Calculated properties

a free-standing (011) film of 4 cation layers cut from polar orthorhombic (Pca21) ZrO2, polar axis c, with 3 H2O taken up on each face and 1 × (H⁺ taken off on the positive face and H⁺ added on the negative face) per 38 Å² cell; r2SCAN+rVV10 (remark: not checked against measurements); average cation–H2O bond length for 1-fold coordinated H2O on the positive polar surface 2.19 angstrom; average Bader charge of H2O coordinated to 1 cation on the positively polarized surface 0.00 e
a free-standing (011) film of 8 cation layers cut from polar orthorhombic (Pca21) HfO2, polar axis c, with 2 H2O taken up on each face per 37 Å² cell; r2SCAN+rVV10 (remark: not checked against measurements); average cation–H2O bond length for 1-fold coordinated H2O on the positive polar surface 2.27 angstrom; average Bader charge of H2O coordinated to 1 cation on the positively polarized surface 0.01 e